Within DFT-HSE06, CsSrBi (No. 129) is found to have a calculated VBM–CBM gap of 1.32 eV.

GaAl₃P₃Sb (No. 25) was studied in DFT-PBEsol (remark: doubtful), where its effective mass of electrons equals 0.30 m₀.